Computed values

monoclinic zirconium(IV) oxide, complex of a substitutional niobium impurity at the zirconium site and an oxygen vacancy (NbZr–VO), charge 0, spin 1/2, on the O site with 4 Zr at a mean 2.21 Å, about C1 symmetry, nucleus: Zr with 6 O at 2.07 to 2.22 Å, 3.39 Å from the atom with the most spin
functional: r2SCAN on HSE06 geometries
remark: hardly checked against measurements for such a metal; the isotropic part is numerically unsure by about 3 MHz; the isotropic part lacks core polarization; in a test radical the isotropic part was over 25% off the all-electron value
isotropic component of the ⁹¹Zr hyperfine tensor: 14.8 MHz

ordered Hf0.5Zr0.5O2 (space group Pc, no. 7), complex of a substitutional tantalum impurity at the hafnium site and an oxygen vacancy (TaHf–VO), polar orthorhombic phase, Hf and Zr in alternate (001) planes, charge -2, spin 1/2, on the O site with 1 Hf and 2 Zr at a mean 2.11 Å, about C1 symmetry, nucleus: Zr with 6 O at 2.16 to 2.46 Å and 1 Ta at 2.83 Å, 2.83 Å from the atom with the most spin
functional: DD-PBE0 on HSE06 geometries
remark: hardly checked against measurements for such a metal; the isotropic part is numerically unsure by about 3 MHz; the isotropic part lacks core polarization
isotropic component of the ⁹¹Zr hyperfine tensor: 21.4 MHz